Ag1 Ca1 La1 Se2 Te1 [No. 63] by r2SCAN+rVV10 shifted to the HSE06 gap => long-wavelength limit of the optical refractive index n∞ 2.66, electronic part of the relative permittivity (εel) 7.07, n(589 nm) 2.96, optical birefringence (λ → ∞) 0.037, Δn(589 nm) 0.058, direct absorption onset at α = 1 μm⁻¹ 2.43 eV
Na3 Te6 U1 Y2 [No. 12] by r2SCAN+rVV10 shifted to the HSE06 gap => long-wavelength limit of the optical refractive index n∞ 2.58, electronic part of the relative permittivity (εel) 6.65, n(589 nm) 2.50, optical birefringence (λ → ∞) 0.215, Δn(589 nm) 0.021, direct absorption onset at α = 1 μm⁻¹ 1.38 eV
O13 S2 Te2 Yb2 [No. 2] by r2SCAN shifted to the HSE06 gap => long-wavelength limit of the optical refractive index n∞ 1.70, electronic part of the relative permittivity (εel) 2.89, n(589 nm) 1.72, optical birefringence (λ → ∞) 0.058, Δn(589 nm) 0.061, constringence 54
Pb2CdO2Cl2 [C2/m] by r2SCAN+rVV10 shifted to the HSE06 gap => long-wavelength limit of the optical refractive index n∞ 2.13, electronic part of the relative permittivity (εel) 4.54, n(589 nm) 2.21, optical birefringence (λ → ∞) 0.057, Δn(589 nm) 0.056, constringence 20
As1 Mn2 P1 Sr1 [No. 107] by r2SCAN shifted to the HSE06 gap => long-wavelength limit of the optical refractive index n∞ 3.40, electronic part of the relative permittivity (εel) 11.5, n(589 nm) 3.71, optical birefringence (λ → ∞) 0.019, Δn(589 nm) 0.198, direct absorption onset at α = 1 μm⁻¹ 1.27 eV
Na8 P4 Sn1 [No. 227] by r2SCAN shifted to the HSE06 gap => long-wavelength limit of the optical refractive index n∞ 2.49, electronic part of the relative permittivity (εel) 6.19, n(589 nm) 2.69, direct absorption onset at α = 1 μm⁻¹ 1.37 eV, calculated optical absorption onset relative to Eg 0.05 eV, direct absorption onset at α = 10 μm⁻¹ 2.55 eV
PbAl2I2Br6 [C2/m] by r2SCAN+rVV10 shifted to the HSE06 gap => long-wavelength limit of the optical refractive index n∞ 1.93, electronic part of the relative permittivity (εel) 3.71, n(589 nm) 1.99, optical birefringence (λ → ∞) 0.131, Δn(589 nm) 0.155, constringence 21
Au1 Bi1 S2 [No. 166] by r2SCAN shifted to the HSE06 gap + spin-orbit coupling => long-wavelength limit of the optical refractive index n∞ 3.10, electronic part of the relative permittivity (εel) 9.58, n(589 nm) 4.05, optical birefringence (λ → ∞) 0.273, Δn(589 nm) 0.322, direct absorption onset at α = 1 μm⁻¹ 1.76 eV
Rb2Pt(SeO3)2 [C2/m] by r2SCAN+rVV10 shifted to the HSE06 gap => long-wavelength limit of the optical refractive index n∞ 1.86, electronic part of the relative permittivity (εel) 3.48, n(589 nm) 1.91, optical birefringence (λ → ∞) 0.178, Δn(589 nm) 0.206, constringence 26
Na2 Pb3 S6 Th1 [No. 12] by r2SCAN shifted to the HSE06 gap + spin-orbit coupling => long-wavelength limit of the optical refractive index n∞ 2.77, electronic part of the relative permittivity (εel) 7.68, n(589 nm) 3.10, optical birefringence (λ → ∞) 0.116, Δn(589 nm) 0.162, direct absorption onset at α = 1 μm⁻¹ 2.45 eV
C₂₄H₃₄N₂O₂Si₂ [No. 2] by r2SCAN+rVV10 shifted to the HSE06 gap => long-wavelength limit of the optical refractive index n∞ 1.67, electronic part of the relative permittivity (εel) 2.80, n(589 nm) 1.70, optical birefringence (λ → ∞) 0.189, Δn(589 nm) 0.210, constringence 34
HgSO₄·3H₂O [No. 9] by r2SCAN+rVV10 shifted to the HSE06 gap => long-wavelength limit of the optical refractive index n∞ 1.63, electronic part of the relative permittivity (εel) 2.66, n(589 nm) 1.65, optical birefringence (λ → ∞) 0.015, Δn(589 nm) 0.016, constringence 51
SrAg2GeF8 [P2/m] by r2SCAN shifted to the HSE06 gap => long-wavelength limit of the optical refractive index n∞ 1.54, electronic part of the relative permittivity (εel) 2.36, n(589 nm) 1.55, optical birefringence (λ → ∞) 0.014, Δn(589 nm) 0.014, constringence 62
Cl1 Se2 Tl5 [No. 130] by r2SCAN+rVV10 shifted to the HSE06 gap => long-wavelength limit of the optical refractive index n∞ 3.34, electronic part of the relative permittivity (εel) 11.2, n(589 nm) 4.26, optical birefringence (λ → ∞) 0.025, Δn(589 nm) 0.088, direct absorption onset at α = 1 μm⁻¹ 1.04 eV
Ba3Ca3As2P4 [P-62m] by r2SCAN+rVV10 shifted to the HSE06 gap => long-wavelength limit of the optical refractive index n∞ 2.74, electronic part of the relative permittivity (εel) 7.49, n(589 nm) 3.34, optical birefringence (λ → ∞) 0.564, Δn(589 nm) 1.096, direct absorption onset at α = 1 μm⁻¹ 1.75 eV
F8 Mn2 Si1 [No. 12] by r2SCAN+U shifted to the HSE06 gap => long-wavelength limit of the optical refractive index n∞ 1.48, electronic part of the relative permittivity (εel) 2.19, n(589 nm) 1.49, optical birefringence (λ → ∞) 0.018, Δn(589 nm) 0.020, constringence 95